Calculated properties

When tetragonal YTiO2S (space group P4/mmm, #123) is calculated with MACE-MPA-0 (machine-learned potential), the cell volume per atom is 14.6 Å3/atom.
When monoclinic WReSeTe3 (space group Pm, #6) is calculated with PBE+D3(BJ), the theoretical density is 9.840 g/cm3, the mean nearest-neighbour (NN) spacing is 2.664 Å, the a-axis lattice constant is 6.128 Å, the unit cell dimension b is 3.379 Å, the unit-cell parameter c is 13.58 Å and the angle between the a and c axes of the conventional cell is 93.06 °.
We ran PBE+U on hexagonal MnP2O7 (space group P63/m, #176) (spins ferromagnetic) and found that its theoretical band-gap energy is 1.98 eV.
We ran PBEsol+D3(BJ) on aluminium antimonide (AlSb) and found that its theoretical band-gap energy is 1.08 eV. When it is measured, the band gap is 1.6 eV (sphalerite, 298 K).
We ran GLLB-SC on double perovskite barium magnesium tungstate (+1.6% biaxial strain in the (001) plane, other dimensions held) and found that its theoretical smallest direct gap is 5.053 eV.
When trigonal HgSiN2 (space group P3m1, #156) (at 5 GPa) is calculated with PBE (remark: doubtful), the average DOS within approximately ±0.2 eV of the Fermi level is 0.081 states/eV per atom.
We ran PET-OMat-S (machine-learned potential) on monoclinic Co2InSn (space group P21, #4) (at 4 GPa) and found that its cell volume per atom is 15.4 Å3/atom.
We ran SCAN on CaCO3 (space group Pnma) (+2.4% biaxial strain in the (001) plane) and found that its electron effective mass is 1.40 m₀.
When orthorhombic Ru3PtPdNi (space group Pmm2, #25) is calculated with PBEsol, the average DOS within approximately ±0.2 eV of the Fermi level is 1.529 states/eV per atom.
We ran r2SCAN on cubic zirconium(IV) silicate (ZrSiO4) (space group F-43m, #216) (-1.5% biaxial strain in the (110) plane, other dimensions held) and found that its min. optical phonon freq. at Γ (imag. as negative) is -102.4 1/cm.
We ran PET-MAD-S 1.6 (machine-learned potential) on rhombohedral B2CS (space group R3m, #160) (-1.2% biaxial strain in the (11-20) plane) and found that its cell volume per atom is 8.9 Å3/atom.
When orthorhombic anhydrous calcium sulfate (CaSO4) (space group Pmn21, #31) is calculated with PBEsol, the electron effective mass is 0.52 m₀.